First-principles data

Crystal; Space group; System; Theory; Remark; Result
ZrMoS4; Cm; -; GFN1-xTB (tight binding); doubtful: it relaxed to a cell whose proportions differ from the given one's by over 8%; lowest optical-branch frequency at the BZ center (negative for an imaginary mode) 96.85 cm^-1
MnZnCo2Se4; P-42m; -; r2SCAN; doubtful: the cells may be in different spin or electronic states, so their differences needn't come from the stated change; net magnetization 1.37 μB/atom
Ag2Al; C2/m; -; HSE06; -; calculated energy gap 0.00 eV
Ba2SrCaSe4; P2/m; -; PBEsol; -; ΔEf -2.04 eV/atom
B2PAs; Pmc21; biaxially strained by +2.4% in the (001) plane; r2SCAN; -; "strain energy per atom 18.76 meV atom⁻¹; average in-plane stress (tensile positive) 9.413 GPa"
Li3CuCl4; R3m; -; PBEsol; -; cell volume per atom 19.6 Å³ per atom
B3PAsSb; P3m1; biaxially strained by -1.5% in the (0001) plane; MS-B86bl; -; calculated energy gap 0.45 eV
Ba2Cu2HfS5; C2/m; -; HISS; -; hole effective mass (harmonic mean over directions) 0.556 m_0
Zr2NbB6; P6/mmm; -; PBEsol+DMFT; -; "largest persistent d-electron local moment in the paramagnet 0.088 μ_B; largest instantaneous d-shell moment m_inst 1.674 μ_B; m*/m_band 1.028"
LiRbKAs; F-43m; -; HSE06; -; calculated lowest direct bandgap 0.671 eV
ZrTa3C4; Pm-3m; -; PET-OMAD-S (machine-learned potential); -; cell volume per atom 11.3 Å³ per atom
Ba2CoIr3Cu2; Pm; -; SevenNet-l3i5 (machine-learned potential); -; cell volume per atom 21.7 Å³ per atom
PbSi7C2Ge6; Imm2; -; HSE06; -; ΔEf 0.44 eV/atom
Co2HfSi2; Fmmm; -; PBEsol+DMFT; -; "largest persistent d-electron local moment in the paramagnet 0.139 μ_B; largest instantaneous d-shell moment m_inst 1.347 μ_B; m*/m_band 1.237"
Sr2CaTe3; P-3m1; -; r2SCAN; -; hole effective mass (harmonic mean over directions) 0.371 m_0
WIn2AsO8; Cmmm; -; r2SCAN; without LO-TO splitting; highest phonon wavenumber at q = 0 (without LO–TO splitting) 836 cm^-1